{"formula": "BiPd5Zn", "sg": "P4/mmm, no. 123", "case": "antimony replacing bismuth (Sb_Bi), substitution level 1/4", "xc": "vdW-DF-C09", "remark": "doubtful: it includes the strain energy of another functional's geometry", "energy of substitution [eV]": -0.6}